{"compound": "Ag3Mg2Sc3", "space_group": "#2", "system": "neutral Ag-on-Mg antisite, 32-site supercell", "method": "DFT-PBEsol", "remark": "doubtful: it relaxed to a cell whose proportions differ from the given one's by over 8%", "density of states within about 0.4 eV of the Fermi level [states/eV per atom]": 0.871}
{"compound": "AlLa", "space_group": "#63", "system": "Ga on the Al site (10-fold site), 1 of 16 replaced", "method": "DFT-HSE06", "density of states within about 0.4 eV of the Fermi level [states/eV per atom]": 0.483}
{"compound": "CoIn3Y8", "space_group": "#186", "system": "neutral Y self-interstitial, 24-site supercell", "method": "DFT-r2SCAN", "largest shift of a host atom [Å]": 1.096}
{"compound": "Ga2InSe2Te", "space_group": "#1", "system": "neutral In vacancy (next to 1 Ga and 3 Se), 36-site supercell", "method": "r2SCAN+D3(BJ)", "mean outward shift of the defect site's first shell of neighbours [Å]": 0.350, "largest shift of a host atom [Å]": 1.694}
{"compound": "HfO4V", "space_group": "#12", "system": "S on the O site (site 1 of 4), 1 of 24 replaced", "method": "DFT-r2SCAN", "calculated widest gap near the Fermi level [eV]": 0.928, "calculated gap between filled and empty levels [eV]": 0.928}
{"compound": "CdHg3Te4", "space_group": "Pmn21", "system": "Bi substituting for Te (site 2 of 3), 1 in 16", "method": "vdW-DF3-opt1", "substitution energy [eV]": 1.16}
{"compound": "CoFe6Pd", "space_group": "#166", "method": "DFT-PBEsol", "lattice constant a [Å]": 4.044, "lattice constant c [Å]": 19.87}
{"compound": "L12 Pd3Sn", "system": "Mn on the Sn site, 1 of 8 replaced", "method": "r2SCAN+rVV10", "remark": "doubtful: the moment doesn't fit the electron count, so bands are partly filled on this k-mesh", "net spin moment of the cell [μB]": 4.896, "largest spin moment on one atom [μB]": 4.367}
{"compound": "BHf3Se3", "space_group": "#11", "method": "DFT-PBEsol", "lowest optical phonon at the zone centre (negative if imaginary) [cm⁻¹]": 57.31}
{"compound": "Ag2CaIn", "system": "film, in (10-10) orientation,, thickness: approx. 8 Å, indexing: ordered cell", "method": "BEEF-vdW", "work function [eV]": 3.60}
{"compound": "LaIrGe2Si", "space_group": "I4mm", "system": "(100) surface, 8.8 Å film", "method": "DFT-HSE06", "calculated band gap [eV]": 0.00}
{"compound": "As4Au3Ba2Cu", "space_group": "#21", "system": "Ag on the Au site (5-fold site), 1 of 9 replaced", "method": "DFT-HSE06", "density of states within about 0.4 eV of the Fermi level [states/eV per atom]": 0.300}